First-principles data

Migration of the Si interstitial in corundum (alumina) (path: the lowest for long-range travel, charge +4) was studied in r2SCAN (remark: depends on the cell's size; a rival form or path lies close; it may have changed its form; not checked against measurements), where its E_m at -2% biaxial (001) in-plane strain equals 2.805 eV.